- Mg9In2Sn (space group P4/mmm): r2SCAN average atomic basin volume of magnesium from Bader analysis 10.7 Å3, average atomic basin volume of indium from Bader analysis 56.6 Å3, average atomic basin volume of tin from Bader analysis 56.9 Å3
- orthorhombic Mo2MnB2 (space group Immm): r2SCAN average atomic basin volume of molybdenum from Bader analysis 12.9 Å3, average atomic basin volume of manganese from Bader analysis 9.7 Å3, average atomic basin volume of boron from Bader analysis 8.7 Å3
- monoclinic Cu5RhBr12 (space group C2/m): r2SCAN+U+rVV10 average atomic basin volume of copper from Bader analysis 12.2 Å3, average atomic basin volume of rhodium from Bader analysis 14.4 Å3, average atomic basin volume of bromine from Bader analysis 30.3 Å3
- Dy2Al (space group Pnma): r2SCAN average atomic basin volume of dysprosium from Bader analysis 21.8 Å3, average atomic basin volume of aluminum from Bader analysis 34.7 Å3
- orthorhombic La3ScO6 (space group Cmc21): r2SCAN average atomic basin volume of lanthanum from Bader analysis 18.9 Å3, average atomic basin volume of scandium from Bader analysis 10.4 Å3, average atomic basin volume of oxygen from Bader analysis 16.0 Å3
- LaAgAuSn (space group F-43m): r2SCAN average atomic basin volume of lanthanum from Bader analysis 20.9 Å3, average atomic basin volume of silver from Bader analysis 22.1 Å3, average atomic basin volume of gold from Bader analysis 25.9 Å3, average atomic basin volume of tin from Bader analysis 25.1 Å3
- cubic YRh2In (space group Fm-3m): r2SCAN average atomic basin volume of yttrium from Bader analysis 13.3 Å3, average atomic basin volume of rhodium from Bader analysis 20.6 Å3, average atomic basin volume of indium from Bader analysis 17.3 Å3
- RbGdMo2O8 (space group P-3m1): r2SCAN average atomic basin volume of rubidium from Bader analysis 26.8 Å3, average atomic basin volume of gadolinium from Bader analysis 15.1 Å3, average atomic basin volume of molybdenum from Bader analysis 11.6 Å3, average atomic basin volume of oxygen from Bader analysis 20.1 Å3